DFT results

The recoil ejection of SiF3 from the surface of Si(111):H (1 H per top Si) + 5.2 HF/nm² (kick along the outward normal to the group SiF3 as a whole, which has 1 Si-Si bond to the surface and whose Si lies 1.13 Å below the highest atom, 1.15 nm² cell at 0 K) was studied in HSE06 on r²SCAN geometries (remark: the same calculation in r2SCAN missed its lab check on differences between elements' cohesive energies), where its energy cost of removing a neutral SiF3 group with both fragment and surface held rigid equals 3.35 eV.
The recoil ejection of Br from the surface of initially bare monoclinic HfO2(-111), then modified (O replaced by 2 Br: 0.8 per nm²) (kick along the outward normal to the Br atom, which has 2 Br-Hf bonds to the surface and lies 0.20 Å below the highest atom, 1.31 nm² cell at 0 K) was studied in r²SCAN+rVV10 on r²SCAN geometries (remark: not checked against measurements), where its single-point removal energy of neutral Br with no geometry optimization equals 5.32 eV.
Within r²SCAN+rVV10 on r²SCAN geometries, the recoil ejection of H from the surface of H-modified Cu(111) (6.1 H nm⁻² added to the bare surface) (kick along the outward normal to the H atom, which has 3 H-Cu bonds to the surface and is outermost, 0.66 nm² cell at 0 K) (remark: the same calculation in r2SCAN missed its lab check on differences between elements' cohesive energies) is found to have a single-point removal energy of neutral H with no geometry optimization of 2.77 eV.
Within r2SCAN, the recoil ejection of O from the surface of bare α-Al2O3(0001) (kick along the outward normal to the O atom, which has 3 O-Al bonds to the surface and lies 0.14 Å below the highest atom, 1.37 nm² cell at 0 K) (remark: not checked against measurements) is found to have a single-point removal energy of neutral O with no geometry optimization of 9.41 eV.